Simulation summary

Q: What does transition-state theory on rev-vdW-DF2//r²SCAN+rVV10 (no better than guessing on published processes) give for the initial uptake of MoO2Cl2 after the inhibitor butyltrihydroxysilane (100 Pa; a full layer wherever it stays) on bare TiN(100) versus amorphous Al2O3 with 7.2 OH per nm² (precursor at 10 Pa) (remark: this method missed its lab check on sticking probabilities; first steps on ideal surfaces, not a film's selectivity; one patch of a glass that a learned potential made; the limits are for a further step that takes 1 s or no time; the slab has a lower form; this approach missed its lab check on selectivity; uptake on Al2O3 may be too high; uptake on TiN(100) is rough)?
A: The lower bound on log10 of the TiN(100):Al₂O₃ uptake-rate ratio at 250 °C is -34.5 and the upper bound on log10(r_TiN(100)/r_Al₂O₃) at 250 °C is -22.1.